Calculated properties

Nb4Au in Fmmm, 197Au Mössbauer resonance | r²SCAN | QS(Au): -1.92 mm/s | EFG Vzz (Au): -16.3 ×10²¹ V/m² | asymmetry parameter of the electric field gradient at Au: 0.84
Ti2MnRh3 in P4/mmm | r2SCAN + spin-orbit coupling | orbital moment μL of Mn for spins parallel to the c axis: 0.012 Bohr magnetons | mL(Mn) with spins along the a direction: 0.015 Bohr magnetons
MgZnSn2As4 in I-4 | r2SCAN+rVV10 | √⟨u²⟩ per Cartesian component for Mg at 298 K: 0.117 angstrom | √⟨u²⟩ per Cartesian component for Zn at 298 K: 0.118 angstrom | √⟨u²⟩ per Cartesian component for Sn at 298 K: 0.101 angstrom | √⟨u²⟩ per Cartesian component for As at 298 K: 0.102 angstrom
LuNpON in Pmma | r²SCAN | atomisation energy per atom: 6.37 eV per atom | DOS at EF: 0.18 per eV per atom | Sommerfeld parameter γ from the bare DOS at EF: 1.72 mJ/(mol K²) | theoretical density: 10.95 g/cc
platinum (111)/titanium dioxide (100) (rutile structure) | r2SCAN+rVV10 (remark: this method failed a lab check: a work of adhesion's change between two substrates) | reversible work per unit area to separate the interface into two free surfaces: 0.72 J m⁻² | W_adh (upper limit 2 × metal surface energy): 0.72 J m⁻²
Ba3In2(PO4)4 in P2_1/c, p-type conduction | HSE06 + spin-orbit coupling (remark: The holes are so heavy that they may hop rather than move in bands, which the calculation assumes) | max. power factor/τ (T = 300 K): 5.3 ×10¹⁰ W/(m K² s) | max. power factor/τ (T = 600 K): 6.2 ×10¹⁰ W/(m K² s) | max. power factor/τ (T = 900 K): 6.5 ×10¹⁰ W/(m K² s)
Mn3Ni2Pt3 in Immm | r2SCAN + spin-orbit coupling | mL(Ni) with spins along the a direction: 0.015 Bohr magnetons
Al5C3N in P63/mmc, holes | HSE06 + spin-orbit coupling | thermopower at 600 K for a doping level of 1e+18 cm⁻³: 722 uV/K | thermopower at 600 K for a doping level of 1e+19 cm⁻³: 524 uV/K | thermopower at 600 K for a doping level of 1e+20 cm⁻³: 328 uV/K | thermopower at 600 K for a doping level of 1e+21 cm⁻³: 151 uV/K
Y2Cu2O2SeS in P4mm | GW (G0W0@r2SCAN) | computed Eg: 2.67 eV
Ti3FeN in Cmcm | r2SCAN + spin-orbit coupling | MAE per unit volume: 0.10 MJ/m³ | MAE: 0.041 meV per magnetic atom
LaxY1−xLuO3 (x = 0.5)/YLuO3 heterojunction, pseudomorphic on LaInO3(001) | a dielectric-dependent hybrid + spin-orbit coupling | valence band offset Ev(La0.5Y0.5LuO3) − Ev(YLuO3): -0.008 eV
MgxNi1−xS (x = 0.625) in Fm-3m, random solid solution | r²SCAN | total spin moment per atom: 0.00 Bohr magnetons per atom